Calculated properties

| crystal | space group | method | remark | TiO₂–VO₂ mixing energy (I41/amd endmembers as reference) [meV per atom] |
|---|---|---|---|---|
| TiV3O8 | C222 | AM05 | doubtful: it includes the strain energy of another functional's geometry | 15.62 |